compound; method; remark; thermodynamic threshold (T = 0 K) [eV]
the gas-phase dissociative electron attachment e⁻ + Ge(OEt)4 → Ge(OEt)3 + OEt⁻; ωB97M-V//ωB97X-D3(BJ); not checked against measurements; 2.32